Simulation summary

When YSc2H3I6 [Cm] is calculated with DFT (r2SCAN) (remark: doubtful: it includes the strain energy of another functional's geometry), the energy of mixing from ScHI2 and YHI2 in the R3m structure is 7.435 meV/atom.